When SrCaHgGe (space group I-4m2) is calculated with r²SCAN, the atomic volume is 28 Å³ per atom. When Mo₄Ir₃Pt (space group Fmm2) is calculated with r²SCAN, the electrical resistivity at 300 K is 12 μΩ-cm. When AgAlSnSe4 (space group I-4) is calculated with r²SCAN, the calculated density is 4.920 g/cm^3, the nearest-neighbor distance averaged over all atoms is 2.463 angstrom, the lattice parameter a is 5.982 angstrom, the c-axis length is 10.74 angstrom and the Se-site bond length averaged over the 3 nearest neighbours is 2.541 angstrom. We ran GGA-PBEsol on Li₂ThGeSe₄ (space group P2/m) (remark: without LO-TO splitting) and found that its maximum zone-center phonon frequency (no LO-TO splitting) is 259 cm-1. We ran PET-MAD-S 1.6 (machine-learned potential) on BaCa₂PAs (space group P4mm) and found that its lowest zone-center optical phonon frequency (negative if imaginary) is 38.83 cm-1. When YCd₂SbO₆ (space group R3) is calculated with GGA-PBEsol, the bulk modulus B_0 is 155 GPa. When LaNiC₂ (space group Amm2) is calculated with GGA-PBEsol, the atomic volume is 13 Å³ per atom. We ran rSCAN on MoRu3Al2 (space group P4/mmm) and found that its atomic volume is 14 Å³ per atom. When Cs2PuBr6 (space group P-3m1) is calculated with PET-OMat-S (machine-learned potential), the C44 is 1.00 GPa, the maximum phonon frequency at Γ (simulation cell) is 176.0 cm-1, the ν_VRH is 0.339, the longitudinal wave speed c_L in a polycrystal is 1.576 km s⁻¹, the polycrystalline shear wave velocity is 0.777 km s⁻¹ and the Debye characteristic temperature from elastic data is 75.36 K. We ran MACE-MPA-0 (machine-learned potential) on TaNiCu (space group P6̄m2) (remark: without LO-TO splitting) and found that its maximum zone-center phonon frequency (no LO-TO splitting) is 243 cm-1. When Cd₂SnSiBi₄ (space group I4̄) is calculated with r²SCAN (remark: without LO-TO splitting), the maximum zone-center phonon frequency (no LO-TO splitting) is 287 cm-1. We ran SG4 on MgY₂Al (space group Fm3̄m) (remark: without LO-TO splitting) and found that its maximum zone-center phonon frequency (no LO-TO splitting) is 240 cm-1.